Calculated properties

DFT-r2SCAN run on brownmillerite-type Al2Ca2O5(411) slab (remark: may be polar) finished: E_surf = 1.7 J/m²